Calculations on Al9Ni2Sr [P6/mmm] with MACE-MPA-0 (machine-learned potential) yield an enthalpy of formation of -0.36 eV/atom.

With HSE06, we obtain for In3AlSc4O12 [P-1] an enthalpy of formation of -2.75 eV/atom.

Calculations on ZnSnBi2 [I-42d] with PET-OMat-S (machine-learned potential) yield an enthalpy of formation of 0.10 eV/atom.

Calculations on MgTi3N2 [P63/mmc] with LDA yield an enthalpy of formation of -1.51 eV/atom.

Calculations on Y3Li2Ag [P4/mmm] with r2SCAN+D3(BJ)+SOC yield an enthalpy of formation of -0.03 eV/atom.

With PET-OMat-S+D3(BJ) (machine-learned potential), we obtain for ZnK2SiTe4 [I-42m] an enthalpy of formation of -0.60 eV/atom.

Calculations on AlZr3C [Pm-3m] with HSE06 (remark: doubtful: it includes the strain energy of another functional's geometry) yield an enthalpy of formation of -0.64 eV/atom.

Calculations on InScN2 [P3m1] with MS-B86bl yield an enthalpy of formation of -0.67 eV/atom.

With r²SCAN, we obtain for In2PSb [Pmc21] an enthalpy of formation of -0.27 eV/atom.

With HSE06, we obtain for Ti4W [R-3m] an enthalpy of formation of 0.09 eV/atom.

With PBEsol, we obtain for BaSiS3 [C2/m] an enthalpy of formation of -1.39 eV/atom.

With HSE06, we obtain for CuAuV2 [P4mm] (remark: doubtful: it includes the strain energy of another functional's geometry) an enthalpy of formation of 0.05 eV/atom.

With HSE06, we obtain for Ni2PtMo [I-4m2] (remark: doubtful: it includes the strain energy of another functional's geometry) an enthalpy of formation of -0.10 eV/atom.

Calculations on Hf3S3Se2Te [R3] with r2SCAN+D3(BJ)-ATM+SOC yield an enthalpy of formation of -1.61 eV/atom.

With PBEsol, we obtain for AlCuAuZr [F-43m] an enthalpy of formation of -0.46 eV/atom.

Calculations on MgNiSc [P-62m] with HSE06 (remark: doubtful: it includes the strain energy of another functional's geometry) yield an enthalpy of formation of -0.27 eV/atom.

With vdW-DF3-opt1, we obtain for Ga3InPSbAs2 [Pmm2] an enthalpy of formation of -0.23 eV/atom.

With MACE-MPA-0 (machine-learned potential), we obtain for ZnHg3SeTe3 [Pm] an enthalpy of formation of -0.26 eV/atom.

Calculations on Mo2WS5Te [P3m1] with LDA (remark: doubtful: it includes the strain energy of another functional's geometry) yield an enthalpy of formation of -0.91 eV/atom.

Calculations on ThNI [P4/nmm] with rVV10 yield an enthalpy of formation of -2.02 eV/atom.

With HSE06, we obtain for CuLaCa2Ba [P4/mmm] (remark: doubtful: it includes the strain energy of another functional's geometry) an enthalpy of formation of 0.03 eV/atom.

With optB88-vdW, we obtain for TaMg2N3 [Cmc21] (remark: doubtful: it includes the strain energy of another functional's geometry) an enthalpy of formation of -1.32 eV/atom.

Calculations on Rh3Ru [Pmmm] with PBEsol yield an enthalpy of formation of 0.01 eV/atom.

With r²SCAN, we obtain for ZrSiC2 [P3m1] an enthalpy of formation of -0.14 eV/atom.

With LDA, we obtain for Cr2MoSi [Ama2] an enthalpy of formation of -0.33 eV/atom.

Calculations on Nb6As5P [P-62m] with MS0 yield an enthalpy of formation of -0.77 eV/atom.

With LDA, we obtain for half-Heusler HfIrBi [F-43m] an enthalpy of formation of -0.63 eV/atom.

Calculations on SnCd2GeP4 [I-4] with LDA (remark: doubtful: it includes the strain energy of another functional's geometry) yield an enthalpy of formation of -0.08 eV/atom.

Calculations on Ge4STe3 [C2/m] with PET-OMat-S (machine-learned potential) yield an enthalpy of formation of -0.08 eV/atom.

Calculations on MgCu2SnS4 [P-42m] with MS-PBEl yield an enthalpy of formation of -0.55 eV/atom.

With LDA, we obtain for SnY2Se [R-3m] an enthalpy of formation of -1.36 eV/atom.

Calculations on Zn5S3Se2 [C2] with MACE-MPA-0 (machine-learned potential) yield an enthalpy of formation of -0.77 eV/atom.